According to r2SCAN on HSE06 geometries, selenium substituting for nitrogen in β-trisilicon tetranitride (charge +2, spin 1/2, on the N site with 3 Si at a mean 1.73 Å, about C3h symmetry, nucleus: Se with 3 Si at 2.25 Å, part of the defect and with the most spin) (remark: the isotropic part lacks core polarization; in a test radical the isotropic part was over 25% off the all-electron value) has a selenium-77 isotropic hfcc of 174 MHz and an axial part b of the ⁷⁷Se hyperfine interaction (A∥ = a$_{iso}$ + 2b) of 310 MHz.